Ac2WN4 (space group C2/m, No. 12) was studied in r2SCAN, where its W–N nearest-neighbor distance equals 1.85 Å and its Ac–N nearest-neighbor distance equals 2.53 Å.
Within r2SCAN, RbPaGeO5 (space group C2/c, No. 15) is found to have a Ge–O nearest-neighbor distance of 1.77 Å, a Pa–O nearest-neighbor distance of 2.11 Å and a Rb–O nearest-neighbor distance of 2.71 Å.
Y8GeTe3Se3 (space group R-3m) was studied in r2SCAN+rVV10, where its Y–Se nearest-neighbor distance equals 2.83 Å, its Y–Ge nearest-neighbor distance equals 2.84 Å and its Y–Te nearest-neighbor distance equals 3.06 Å.
Within r2SCAN, Pd4Zn2GaSn (space group P4/mmm) is found to have a Pd–Ga nearest-neighbor distance of 2.64 Å, a Pd–Zn nearest-neighbor distance of 2.64 Å and a Pd–Sn nearest-neighbor distance of 2.76 Å.
Within r2SCAN, BaAgHgF6 (space group P1, No. 1) is found to have an Ag–F nearest-neighbor distance of 2.07 Å, a Hg–F nearest-neighbor distance of 2.14 Å and a Ba–F nearest-neighbor distance of 2.58 Å.
Within r2SCAN+U, Na5Li4Ti5O14 (space group P1, No. 1) is found to have a Ti–O nearest-neighbor distance of 1.88 Å, a Li–O nearest-neighbor distance of 2.04 Å and a Na–O nearest-neighbor distance of 2.23 Å.
MgMnZn4 (space group F-43m, No. 216) was studied in r2SCAN, where its shortest Zn–Zn distance equals 2.51 Å, its Mg–Zn nearest-neighbor distance equals 2.96 Å and its Mn–Zn nearest-neighbor distance equals 2.96 Å.
AlAmTeO6 (space group P-31c, No. 163) was studied in r2SCAN, where its Al–O nearest-neighbor distance equals 1.91 Å, its Te–O nearest-neighbor distance equals 1.93 Å and its Am–O nearest-neighbor distance equals 2.40 Å.
Y8InSb3Te4 (space group R-3m, No. 166) was studied in r2SCAN+rVV10, where its Y–In nearest-neighbor distance equals 3.00 Å, its Y–Sb nearest-neighbor distance equals 3.04 Å and its Y–Te nearest-neighbor distance equals 3.13 Å.
Rb4Ce3PrS8 (space group R-3m, No. 166) was studied in r2SCAN+rVV10, where its Ce–S nearest-neighbor distance equals 2.88 Å, its Pr–S nearest-neighbor distance equals 2.88 Å and its Rb–S nearest-neighbor distance equals 3.34 Å.
NaCu2PSe4 (space group I-42m, No. 121) was studied in r2SCAN, where its P–Se nearest-neighbor distance equals 2.24 Å, its Cu–Se nearest-neighbor distance equals 2.44 Å and its Na–Se nearest-neighbor distance equals 2.83 Å.
Within r2SCAN+rVV10, C14H4N2O8Zn2 (space group P42/mnm, No. 136) is found to have a C–H nearest-neighbor distance of 1.08 Å, a C–O nearest-neighbor distance of 1.25 Å, a C–N nearest-neighbor distance of 1.32 Å, a shortest C–C distance of 1.38 Å and a Zn–O nearest-neighbor distance of 1.95 Å.
Within r2SCAN, V2Ru (space group I4/mmm, No. 139) is found to have a shortest V–V distance of 2.55 Å and a V–Ru nearest-neighbor distance of 2.59 Å.
NaLaIn2Cl6 (space group R3) was studied in r2SCAN+rVV10, where its Na–Cl nearest-neighbor distance equals 2.73 Å, its La–Cl nearest-neighbor distance equals 2.76 Å and its In–Cl nearest-neighbor distance equals 3.15 Å.
Within r2SCAN, Sc4FeAu (space group C2/c, No. 15) is found to have a Sc–Fe nearest-neighbor distance of 2.57 Å and a Sc–Au nearest-neighbor distance of 2.81 Å.
Y6Ru5Rh (space group Immm, No. 71) was studied in r2SCAN, where its Y–Ru nearest-neighbor distance equals 2.92 Å and its Y–Rh nearest-neighbor distance equals 2.95 Å.
CsLiThS3 (space group Cmcm) was studied in r2SCAN+rVV10, where its Li–S nearest-neighbor distance equals 2.42 Å, its Th–S nearest-neighbor distance equals 2.79 Å and its Cs–S nearest-neighbor distance equals 3.55 Å.
Within r2SCAN+rVV10, Cs2CdZnCl6 (space group Fm-3m, No. 225) is found to have a Zn–Cl nearest-neighbor distance of 2.47 Å, a Cd–Cl nearest-neighbor distance of 2.62 Å and a Cs–Cl nearest-neighbor distance of 3.60 Å.
C15H13F (space group Cc) was studied in r2SCAN+rVV10, where its C–H nearest-neighbor distance equals 1.08 Å, its shortest C–C distance equals 1.35 Å and its C–F nearest-neighbor distance equals 1.36 Å.
Within r2SCAN+U, NaNiF4 (space group P21/c) is found to have a Ni–F nearest-neighbor distance of 1.78 Å and a Na–F nearest-neighbor distance of 2.21 Å.
Within r2SCAN, Ca4Bi2O9 (space group P21/c, No. 14) is found to have a Bi–O nearest-neighbor distance of 2.05 Å and a Ca–O nearest-neighbor distance of 2.25 Å.
Within r2SCAN, Ba4Au2In (space group Cmmm, No. 65) is found to have a Ba–Au nearest-neighbor distance of 3.52 Å and a Ba–In nearest-neighbor distance of 3.54 Å.
Na2BeGeS4 (space group I-4, No. 82) was studied in r2SCAN, where its Be–S nearest-neighbor distance equals 2.12 Å, its Ge–S nearest-neighbor distance equals 2.23 Å and its Na–S nearest-neighbor distance equals 2.76 Å.
Within r2SCAN+U, Na2FeO4 (space group Cmcm, No. 63) is found to have a Fe–O nearest-neighbor distance of 1.63 Å and a Na–O nearest-neighbor distance of 2.31 Å.
Li6Y(BO3)3 (space group P21/c, No. 14) was studied in r2SCAN, where its B–O nearest-neighbor distance equals 1.35 Å, its Li–O nearest-neighbor distance equals 1.84 Å and its Y–O nearest-neighbor distance equals 2.29 Å.
Within r2SCAN, SrZnGe (space group P63/mmc, No. 194) is found to have a Zn–Ge nearest-neighbor distance of 2.51 Å and a Sr–Zn nearest-neighbor distance of 3.37 Å.
Within r2SCAN+rVV10, K3Bi (space group P63cm) is found to have a K–Bi nearest-neighbor distance of 3.55 Å.
Fr2AgCl7 (space group I4/mmm, No. 139) was studied in r2SCAN+rVV10, where its shortest Cl–Cl distance equals 2.29 Å, its Ag–Cl nearest-neighbor distance equals 2.33 Å and its Fr–Cl nearest-neighbor distance equals 3.77 Å.
Sn2ICl3 (space group C2/m, No. 12) was studied in r2SCAN+rVV10, where its Sn–Cl nearest-neighbor distance equals 2.58 Å and its Sn–I nearest-neighbor distance equals 3.06 Å.
Ni3Cu2Ga (space group Cmmm) was studied in r2SCAN, where its Ni–Cu nearest-neighbor distance equals 2.45 Å and its Ni–Ga nearest-neighbor distance equals 2.46 Å.
Within r2SCAN, Li4RhIrO6 (space group C2) is found to have an Ir–O nearest-neighbor distance of 1.98 Å, a Rh–O nearest-neighbor distance of 2.03 Å and a Li–O nearest-neighbor distance of 2.04 Å.
Tl3Pb2Br8 (space group C2/m, No. 12) was studied in r2SCAN+rVV10, where its Pb–Br nearest-neighbor distance equals 2.97 Å and its Tl–Br nearest-neighbor distance equals 3.10 Å.